Simulation summary

## orthorhombic Al2GaPAs2 (space group Imm2), under +4.5% shear between [100] and [001]
rev-vdW-DF2 results
remark: doubtful
electron effective mass: 0.11 m₀

## BaSrGeS4 (space group P21/m)
HLE16 results
remark: doubtful
electron effective mass: 1.63 m₀

## SnO2, sheet
DFT-PBEsol results
electron effective mass: 0.35 m₀

## orthorhombic La2YBiO4Te2 (space group Amm2)
DFT-r2SCAN results
remark: doubtful: the result may have an error that comes from the set-up or the analysis
electron effective mass: 1.20 m₀

## trigonal NaMgBiI6 (space group P312)
DFT-PBEsol results
remark: doubtful
electron effective mass: 0.80 m₀

## orthorhombic Tl2PdF3Br (space group Amm2)
DFT-r2SCAN results
electron effective mass: 0.94 m₀

## orthorhombic SbTaO4 (space group Cmc2_1)
rMGGAC results
electron effective mass: 1.40 m₀

## Fr2NiF6 (space group Fm-3m), +0.75% biaxial strain in the (001) plane
DFT-PBEsol results
remark: doubtful
electron effective mass: 5.21 m₀

## monoclinic SbSe2 (space group C2/m), in the unit cell of AsSe2
DFT (LDA) results
remark: doubtful: the gap is so narrow that the bands may be inverted
electron effective mass: 0.22 m₀

## tetragonal lanthanum copper oxyselenide (space group P4/nmm)
DFT-r2SCAN results
electron effective mass: 0.58 m₀

## hexagonal zinc telluride (space group P6_3mc)
LDA (VWN) results
electron effective mass: 0.07 m₀
experiment: ZnTe (cubic, F-43m): electron mass 0.122 m_e

## hexagonal RbSc2TlSe4 (space group P-6m2)
HSE12s results
electron effective mass: 0.81 m₀

## Na3SbF6 (space group R3)
DFT-HSE06 results
electron effective mass: 1.11 m₀

## monoclinic Cu2SiS3 (space group Cc), at 2.5 GPa
DFT-PBEsol results
electron effective mass: 0.23 m₀

## tetragonal CH4N2Se (space group P-42_1m)
r²SCAN+D3(BJ) results
remark: doubtful
electron effective mass: 1.83 m₀

## orthorhombic iron disilicide (space group Cmce), (010) plane strained biaxially by -2%
mTASK results
remark: doubtful
electron effective mass: 4.09 m₀

## monoclinic C20H8S2 (space group P2_1/c)
DFT (LDA) results
electron effective mass: 7.07 m₀

## rhombohedral ordered Cd0.2Zn0.8S0.4Se0.6 (space group R3m), (0001) plane strained biaxially by +1.2%
DFT-r2SCAN results
electron effective mass: 0.14 m₀

## cubic Cs6TeSO8F2 (space group F-43m), (111) plane strained biaxially by +3%
DFT-PBEsol results
electron effective mass: 0.90 m₀

## InGaS3 (space group P61), -3% uniaxial strain along [0001]
WC results
electron effective mass: 0.23 m₀

## monoclinic SbAlI6 (space group C2/m)
rev-vdW-DF2 results
electron effective mass: 0.99 m₀

## orthorhombic Cd6SSe2Te3 (space group Pmm2)
DFT (LDA) results
electron effective mass: 0.04 m₀

## Ti3Pt3Ge2Si (space group Imm2)
DFT-r2SCAN results
remark: doubtful
electron effective mass: 0.56 m₀

## monoclinic C6H8N2O2Se (space group P2_1/c), in the unit cell of C6H8N2O2S
HISS results
remark: doubtful: the k-points may have missed a band edge, or a crossing of bands
electron effective mass: 1.83 m₀

## monoclinic ordered MgS0.6Se0.4 (space group Cm)
DFT-r2SCAN results
electron effective mass: 0.25 m₀

## monoclinic ZrMoWO8 (space group Cm), ε_[010] = +0.75%, uniaxial
DFT-PBEsol results
electron effective mass: 0.83 m₀

## orthorhombic ordered Mo0.75W0.25Te2 (space group Imm2), -2.4% [100] uniaxial strain, lateral dimensions fixed
rev-vdW-DF2 results
remark: doubtful
electron effective mass: 0.45 m₀

## rhombohedral ordered Mg0.25Cd0.25Zn0.5O (space group R3m), (11-20) plane strained biaxially by +2%
SCAN results
electron effective mass: 0.19 m₀

## Rb2MgH4 (space group I4/mmm)
DFT-HSE06 results
electron effective mass: 0.43 m₀

## cubic molybdenum hexafluoride (space group Im-3m), at 6 gigapascals
vdW-DF results
remark: doubtful
electron effective mass: 4.61 m₀

## monoclinic ordered K1.5Na0.5AuSb (space group Pm)
DFT-r2SCAN results
electron effective mass: 0.30 m₀

## triclinic C12H24N2S2 (space group P-1)
r²SCAN+D3(BJ) results
electron effective mass: 3.42 m₀